1. LaZnPO (P4/nmm): GGA-PBE hole mass (harmonic mean over directions) 0.418 m_e
2. monoclinic HfO2 (P2_1/c, No. 14), +2% isotropic strain within the (001) plane: GGA-PBE hole mass (harmonic mean over directions) 2.308 m_e, energy relative to the unstrained cell 11.09 meV/atom, mean in-plane stress, positive in tension 7.529 GPa
3. rhombohedral Pb2SnTiO6 (R3m, No. 160): PBEsol+U hole mass (harmonic mean over directions) 0.759 m_e
4. rutile (TiO2), -3% isotropic strain within the (001) plane: GGA-PBEsol hole mass (harmonic mean over directions) 1.841 m_e; vs experiment: unstrained TiO2 (anatase, I41/amd): hole mass = 0.8 m_e (298 K)
5. tetragonal Sr2CrMoO8 (I-4m2, No. 119): GGA-PBE (remark: doubtful) hole mass (harmonic mean over directions) 7.491 m_e
6. monoclinic GeSi2N4 (Pm, No. 6): GFN1-xTB (tight binding) hole mass (harmonic mean over directions) 1.972 m_e
7. monoclinic ordered Ta0.5Nb0.5N (C2, No. 5), -2.4% uniaxial deformation along [100]: LDA hole mass (harmonic mean over directions) 0.766 m_e
8. tetragonal AgCuAl2Se4 (I-4, No. 82): PBE+D3(BJ) hole mass (harmonic mean over directions) 0.364 m_e
9. tetragonal Ba2SrHf3O9 (P4/mmm, No. 123): GGA-PBEsol (remark: doubtful) hole mass (harmonic mean over directions) 1.235 m_e
10. orthorhombic SnHf3O8 (Immm, No. 71): LAK hole mass (harmonic mean over directions) 1.832 m_e
11. monoclinic Ga3PAs2 (Cc, No. 9): r²SCAN hole mass (harmonic mean over directions) 0.159 m_e
12. orthorhombic ordered Sn0.5Ge0.5O (Cmc2_1, No. 36): TASK hole mass (harmonic mean over directions) 0.928 m_e